Crystal, System, Method, Remark, Result
bare α-Al2O3(0001) slab, "ordered monolayer of the phosphonic acid C8H19O3P (R-PO(OH)2 → RPO3H* + H*, R = octyl, H* on a surface anion)", optB88-vdW on rev-vdW-DF2 geometries, "this kind of calculation missed its lab check; at one density or more, protons moved, so the layer isn't quite the equation's product; at one density or more, includes a rearrangement of the surface", "surface density that minimises the energy per adsorbed molecule (2.56, 3.41 and 5.11 compared) 2.56 molecules/nm²"
(111) face of bare copper, "ordered monolayer of the phosphonic acid C4H11O3P (R-PO(OH)2 → RPO3* + H2, R = butyl)", r2SCAN+rVV10 on rev-vdW-DF2 geometries, "this kind of calculation missed its lab check; at one density or more, includes a rearrangement of the surface; at one density or more, without spin, though the layer may be magnetic", "surface density that minimises the energy per adsorbed molecule (3.64, 4.55 and 5.21 compared) 4.55 molecules/nm²"
(110) face of bare molybdenum, "ordered monolayer of the phosphonic acid C12H24F3O3P (R-PO(OH)2 → RPO3H* + ½ H2, R = 12,12,12-trifluorododecyl)", optB88-vdW on rev-vdW-DF2 geometries, this kind of calculation missed its lab check, "surface density that minimises the energy per adsorbed molecule (3.58, 4.09 and 4.77 compared) 4.77 molecules/nm²"
pristine Cu2O(111), "ordered monolayer of the sulfonic acid C12H26O3S (R-SO3H → RSO3* + H*, R = dodecyl, H* on a surface anion)", rev-vdW-DF2, "this kind of calculation missed its lab check; a non-stoichiometric surface may be more stable; at one density or more, not every molecule is bonded to the surface; at one density or more, protons moved, so the layer isn't quite the equation's product; at one density or more, includes a rearrangement of the surface", "optimal packing density in terms of energy per molecule, comparing 3.23 and 4.84 3.23 molecules/nm²"